Calculated properties

With PBE0-D3(BJ), we obtain for the gas-phase reaction Bi(OEt)3 → Bi(OEt)2 + OEt (remark: not checked against measurements) a bond dissociation enthalpy at 298 K of 254.6 kJ/mol and a reaction entropy at 298 K and 1 bar of 188 J/(mol K). With HSE06 (relaxed in HSE06), we obtain for oxygen vacancy, amorphous InGaZnO4, 270 K/ps cooling (168-atom supercell, sample 6, EF at the CBM, referenced to ½O2) (remark: a learned potential made the glass; not checked against measurements) a lowest formation energy plus long-range migration barrier (charge +2) of 3.31 eV. Calculations on Cl substituting for Ti at the (131) twin boundary in C54 TiSi2 (solute loading 1.37 atoms nm⁻², a the shortest axis, c the longest) with DFT (PBEsol) (remark: not checked against measurements) yield a segregation energy from the same sort of site in bulk TiSi2 (negative if bound) (most stable site) of -1.23 eV. Calculations on an unsupported (010) nanosheet comprising 6 cationic layers of antipolar Pbca-ZrO2 (indexed in a 10.1 × 5.3 × 5.1 Å basis, double-sided replacement of oxygen with NH, 2 per side per 51 Å² cell) with one-shot HSE06 on r²SCAN+rVV10 orbitals and geometries (remark: not checked against measurements) yield a surface energy (mean of both faces, relative to the crystal and free NH3 and H2O at 0 K) of 2.20 J/m2, an energy relative to the bulk monoclinic (P21/c) phase and free NH3 and H2O at 0 K of 640.3 meV per cation, an energy of the crystal that it was cut from relative to the bulk monoclinic (P21/c) phase of 54.5 meV per cation and an energy change from the bare film (per O replaced by NH, taking up NH3 and giving off H2O, negative if favorable) of 1.046 eV. Calculations on a parallel bilayer of SnS2 on HfS2 in AbC AbC stacking (sites lettered from the bottom, anions in capitals, strained to a common lattice) with HSE06 on r²SCAN+rVV10 geometries (remark: not checked against measurements) yield a calculated band gap of 2.04 eV. Calculations on gaseous TaOCl3 (name: trichlorooxotantalum) with r²SCAN-D4//ωB97X-D3(BJ) (remark: not checked against measurements) yield a vertical ionization energy of 11.33 eV, an adiabatic ionization energy of 11.12 eV, a vertical electron affinity of 1.10 eV, an adiabatic electron affinity of 1.45 eV and an anion vertical detachment energy of 2.05 eV. With DFT (r2SCAN), we obtain for molybdenum silicide (MoSi2) in I4/mmm, #139 (C11b-type structure, fully relaxed shear deformation in the (001)[100] system) a volume change (at 21% shear strain) of 3.2 %, a volume change (at 23.2% shear strain) of 3.9 %, a volume change (at 23.9% shear strain) of 4.3 %, a volume change (at 24.5% shear strain) of 4.6 %, a volume change (at 25.4% shear strain) of 5.0 % and a volume change (at 26.2% shear strain) of 5.6 %. Calculations on an inhibitor layer of acetic acid (bound by AcOH → C2H3O2* + ½ H2) on pristine Co(0001) (1.47 nm² supercell) with r²SCAN+rVV10 (remark: this method missed its lab check on layers' densities and losses) yield a reaction energy per added molecule (from 0 to 0.7 per nm²) of -1.20 eV, a reaction energy per added molecule (from 0.7 to 1.4 per nm²) of -1.11 eV, a reaction energy per added molecule (from 1.4 to 2 per nm²) of -1.18 eV, a reaction energy per added molecule (from 2 to 2.7 per nm²) of -1.13 eV, a reaction energy per added molecule (from 2.7 to 4.1 per nm²) of -1.21 eV and a reaction energy per added molecule (from 4.1 to 4.8 per nm²) of -1.22 eV. Calculations on (cyclopentadienyl)tris(dimethylamido)zirconium adsorbed on a full inhibitor layer of aniline (bound by aniline → C6H6N* + ½ H2; 2.0 per nm²) on pristine W(110) (1.48 nm² supercell) with optB88-vdW//r²SCAN+rVV10 (remark: not checked against measurements; its electronic state is in doubt) yield a molecular adsorption energy (negative if bound) of -1.23 eV. Calculations on an N atom (in C12H33HfN4; bonded to H, 2 C and Hf) of reacted Hf(NEtMe)4 (turned into C12H33HfN4 (with H from the slab, on O)) on dimerized Si(100) (2×1) fully covered by OH/H pairs, one per dimer, with the OH groups in line along one side of the row (at a coverage of 0.42/nm²) with r²SCAN ΔSCF on r²SCAN+rVV10 geometries (remark: not checked against measurements; other products may be lower) yield a core-level N 1s binding-energy shift (relative to N bonded to 2 C and Hf in gaseous Hf(NEtMe)4) of 1.63 eV, an initial-state part of the N 1s shift (relative to N bonded to 2 C and Hf in gaseous Hf(NEtMe)4) of 2.06 eV and a final-state (screening) part of the N 1s shift (relative to N bonded to 2 C and Hf in gaseous Hf(NEtMe)4) of -0.43 eV. With LC-ωPBE-D3(BJ)/SMD//B3LYP-D4, we obtain for Si-Ge bond breaking by F⁻(aq) in SiGe modeled as a SiH(GeH3)(SiH3)-GeH3 cluster (3 additional explicit water molecules, 1 M etchant, associative mechanism) (remark: this method missed its lab check; no saddle was found, so a constrained structure stands in for it) a Gibbs energy of the second transition state relative to the separated reactants (Si-Ge breaks, 25 °C) of 105.3 kJ/mol. With RPBE on rescaled r²SCAN geometries, we obtain for a free-standing 1.32 nm diameter [100] nanowire of Ta in Im-3m, #229 (25 atoms per unit cell) (remark: not checked against measurements) an excess energy over the bulk crystal (0 K) of 0.825 eV/atom and an excess energy per nominal surface area (0 K) of 2.37 J/m².